First-principles data

1. beta-Si3N4, interstitial tantalum atom, charge +1, spin 1, about S6 symmetry, nucleus: Ta with 6 N at 2.40 to 2.41 Å, part of the defect and with the most spin: hybrid DFT (HSE06) (remark: transition-metal guests' couplings missed their lab check; much of the isotropic part may be the PAW potential's error; the PAW potential made test molecules' isotropic parts too large; the orbital term is left out, and may be large; the isotropic part lacks core polarization; in a test radical the isotropic part was over 25% off the all-electron value) isotropic ¹⁸¹Ta hyperfine coupling a 621 MHz
2. Hf2Si (I4/mcm): r2SCAN + Boltzmann transport with electron-phonon scattering (remark: this method missed its lab check on Hall coefficients for a constant mean free path; so anisotropic that a polycrystal's value can lie far from the mean) ordinary weak-field Hall coefficient at 295 K (negative if electron-like) (field along a) 2.30 ×10⁻¹⁰ m³/C, ordinary weak-field Hall coefficient at 295 K (negative if electron-like) (field along c) 27.8 ×10⁻¹⁰ m³/C, ordinary weak-field Hall coefficient at 295 K (negative if electron-like) (averaged over directions) 10.8 ×10⁻¹⁰ m³/C, phonon-limited Hall mobility at 295 K (from the means over directions) 48 cm²/(V s)
3. hexagonal La2O3 (P-3m1), interstitial O, charge -1, spin 1/2, about C2h symmetry, nucleus: La with 7 O at 2.35 to 2.72 Å, 4.82 Å from the atom with the most spin, mean of 2 alike: hybrid DFT (HSE06) (remark: this charge is never the stable one; the isotropic part lacks core polarization) principal ¹³⁹La hyperfine value (smallest in size) 30.9 MHz, principal ¹³⁹La hyperfine value (middle in size) 31.0 MHz, principal ¹³⁹La hyperfine value (largest in size) 51.4 MHz
4. amorphous InGaZnO4, Zn atom (bonded to 4 O; 3.49 Å from the defect) at interstitial H (charge -1; as H on metal; nearest metals Zn at 1.8 Å, Ga at 1.8 Å, In at 2.1 Å, In at 2.7 Å and Zn at 3.1 Å): DFT (r2SCAN) (remark: such values missed their lab check; a learned potential made the glass; usually not the lowest form at this charge) quadrupole coupling C_Q of ⁶⁷Zn 21.2 MHz, field-gradient asymmetry η 0.75
5. electron-induced dipolar dissociation of gaseous C2F5I into CF2I⁺ and CF3⁻, parent molecule: pentafluoroiodoethane: r2SCAN-D4//ωB97X-D3(BJ) (remark: not checked against measurements) thermochemical threshold energy at 0 K 10.16 eV
6. Co(CO)* → Co* + CO* on the Co/Si-terminated CoSi(100) surface: optB88-vdW//rev-vdW-DF2 (remark: the same calculation in rev-vdW-DF2 missed its lab check; no saddle, as the path falls straight to the products) energy of the proposed path's top above the adsorbed reactant 0.39 eV
7. aqueous half-reaction [Cu(OH)4]⁻ + H2O + H⁺ + e⁻ ⇌ [Cu(OH)3(H2O)2]⁻: PBE0-D3(BJ)/SMD//B3LYP-D4 with 12 explicit outer waters (remark: the method's mean absolute error on like measurements is 0.19 V) standard reduction potential vs SHE 1.92 V
8. orthorhombic TiSi2 (titanium silicide) (Fddd, no. 70), nickel diffusion via vacancies, Ti sublattice, paired with V_Ti, lattice parameters a < b < c, rich limits at the elemental references or the onset of spontaneous vacancy formation, other compounds not considered: optB86b-vdW on r2SCAN geometries (remark: the same calculation in r2SCAN missed its lab check; an upper bound; may be too low, as another hop didn't converge; diffusion in real samples may be far faster) activation energy of diffusion with equilibrium vacancies (Ti-rich) 7.47 eV, activation energy of diffusion with equilibrium vacancies (Si-rich) 5.82 eV
9. bare W(110), surface W atom (bonded to H and 10 W, and to Si of the adsorbate; 0.1 Å above the adsorbate-free surface's top heavy atom; one of 2 alike) beside the adsorbed product of the step SiH2Cl2 → SiH2Cl* + Cl*, coverage 0.88 per nm²: RPBE ΔSCF on r2SCAN+rVV10 geometries (remark: its lab check passed, but had no case like this; the product may have lower forms) core-level W 4f7/2 binding energy (from the Fermi level, calibrated to one measured line) 31.14 eV, core-level W 4f7/2 binding-energy shift (relative to the substrate's own line) -0.25 eV
10. Zn2SiO4 with an amorphous structure, reaction Zn-O + H2O → Zn-OH + H-O of one molecule with one Zn-O bond, for cleavage of one typical Zn–O bond of length 2.07 Å, Zn center bound to 5 O, departing O bound to 1 Si and 3 Zn, angles at O of 96°, 117° and 121° to the bond: r2SCAN+rVV10 (remark: a learned potential made the glass; other bonds change too; rough, as the saddle's unstable mode wasn't resolved; a higher saddle may lie on the way) zero-point correction to the transition-state energy (relative to the free gas and the empty glass) 0.05 eV
11. Cl atom transfer from adsorbed SiCl2I to the Si-terminated NiSi2(111) surface, leaving SiClI*: optB88-vdW//rev-vdW-DF2 (remark: the same calculation in rev-vdW-DF2 missed its lab check) activation barrier from the adsorbed reactant 0.88 eV
12. CH3N on the Ru/Si-terminated CsCl-type RuSi(110) surface: RPBE//rev-vdW-DF2 (remark: the same calculation in rev-vdW-DF2 missed its lab check) formation energy (against CH4(g), NH3(g) and H2(g)) 1.51 eV